RPBE//rev-vdW-DF2 gives Co(acac)2 adsorbed on Si-terminated CoSi2(111) precovered with 4.7 I per nm² (1.49 nm² cell, acac: acetylacetonate) (remark: the same calculation in rev-vdW-DF2 missed its lab check on clean surfaces) a chemisorption or physisorption energy (negative if bound) of 0.53 eV.